First-principles data

compound & system & method & remark & change in the Fermi level's distance below the VBM on including SOC (rigid bands of the undoped host holding as many holes) [eV] \\
\hline
V-substituted 2H-WS₂ (P63/mmc, 3.12% of W replaced, N_V = 5.7×10²⁰ cm⁻³) & bulk layered crystal, periodic array of neutral dopants, at the undoped r2SCAN+rVV10 lattice & r2SCAN on r2SCAN+rVV10 geometries & not checked against measurements & -0.001 \\